1. GaIrS (Pmn21), (011) surface, ending in Ga over S and, on the other side, ending in S over Ir: r2SCAN mean surface energy 1.49 J/m², mean tensile surface stress averaged over directions 0.2 N/m
2. 1T-VS2 (P-3m1), single tin impurity atom: r2SCAN+rVV10 (remark: it replaces V) heat of solution at saturation 1.09 eV, change of volume 13.6 Å³ per solute atom
3. Bi3AsSe3 (10-1) surface (P21/m), Se-terminated, with Se and Bi beneath: r2SCAN+rVV10 outer atoms move out from slab middle (Se) 0.05 Å
4. Sr2AlNbO6 (Fm-3m), Sr migration by the interstitial mechanism, charge: 2, path: the easiest: r2SCAN on a learned potential's paths migration barrier 1.43 eV
5. MgZn2Se3 (Cc), Se_i defect: r2SCAN with HSE06 band edges (remark: further charges may be stable) unpaired electrons (charge +1) 1, unpaired electrons (charge 0) 0.00, unpaired electrons (charge -2) 0.00
6. BiCuOSe (101) surface (P4/nmm), Se-terminated, with CuO beneath, from the bulk band edges: r2SCAN ionization energy 5.03 eV
7. Ca2PdO4 (Pbam), Li_Ca defect: HSE06 (remark: further charges may be stable) transition level above valence band (0/-1) 0.43 eV, transition level below conduction band (0/-1) 2.01 eV
8. CsNaTiO3 (Cmcm), Cs_Na defect: r2SCAN with HSE06 band edges emission width at 300 K (electron capture at charge +1) 0.78 eV
9. PdSe2 (P21/c), Sb on Se's site, in the growth that favours it most: r2SCAN+rVV10 with HSE06 band edges (remark: further charges may be stable) formation energy with Fermi level in mid gap 0.91 eV
10. K3VO3S (P21/m), Mo_V defect: r2SCAN with HSE06 band edges (remark: further charges may be stable) emission width at 300 K (hole capture at charge 0) 0.67 eV
11. InGaS3 (Cmc21), Mg_Ga defect: r2SCAN+rVV10 with HSE06 band edges (remark: further charges may be stable) transition level above valence band (+3/+1) 0.36 eV, transition level below conduction band (+3/+1) 2.41 eV, transition level above valence band (+1/0) 0.51 eV, transition level below conduction band (+1/0) 2.26 eV, transition level above valence band (0/-1) 0.61 eV, transition level below conduction band (0/-1) 2.16 eV
12. Mn3V(PO4)6 (0001) surface (R3), Mn-terminated, with 3 O, 3 O, 3 P and 3 O beneath: r2SCAN mean surface energy 1.22 J/m², mean tensile surface stress averaged over directions 0.0 N/m
13. Zr3ZnN (Cmcm), Zn–Zr antisite pair, charge: 0: r2SCAN energy to exchange two nearby atoms 3.36 eV
14. Y2MoO3(SeO3)3 (P-1), V on Mo's site: DD-RSH-CAM transition level above valence band (0/-1) 2.26 eV, transition level below conduction band (0/-1) 3.11 eV
15. Ag3SbTe4 (021) surface (C2/m), Te-terminated, with Ag3SbTe2 beneath: r2SCAN+rVV10 surface energy 0.46 J/m²
16. CrB-type NbB (110) surface (Cmcm), Nb-terminated, with B beneath: r2SCAN surface energy 4.28 J/m²
17. L12 CrPt3, single silicon impurity atom: r2SCAN (remark: it replaces Pt; with a chemical potential of -0.1 eV for the replaced atom) heat of solution from its element -1.12 eV
18. Sc4Te4Se (101) surface (C2/m), Sc4Te4Se-terminated, with Sc4Te4Se beneath: r2SCAN+rVV10 surface energy 0.54 J/m²
19. AgMnTe4 (C2/m): r2SCAN+rVV10 magnetic moment 0.62 μB per atom
20. YCo9Si4 (I4/mcm), V_Co^{0} defect, Wyckoff 4d, x = 0, y = 0.5, z = 0, cobalt-rich growth conditions: r2SCAN unrelaxed formation energy 0.98 eV, change of net moment 0.1 μB
21. C7H7NO6Zn (C2/c): r2SCAN+rVV10 exfoliation energy 30.0 meV/Å², exfoliation energy 81 meV/atom, exfoliation energy without relaxing the layer 42.6 meV/Å², layer ionisation energy 6.60 eV
22. Ti2PdC (0001) surface (P63/mmc), Ti-terminated, with C beneath and, on the other side, Pd-terminated, with Ti beneath: r2SCAN mean surface energy 1.76 J/m², mean tensile surface stress averaged over directions 1.0 N/m
23. KBOF2 (P21/c), V_K defect, Wyckoff 4e, fractional coordinates (0.1, 0.09, 0.43), defect formation energy minimized over allowed chemical potentials: r2SCAN with HSE06 band edges (remark: further charges may be stable) formation energy with Fermi level in mid gap -0.15 eV
24. SrRhTeO6 (10-11) surface (P312), terminated by 2 O, with Rh beneath: r2SCAN work function 5.34 eV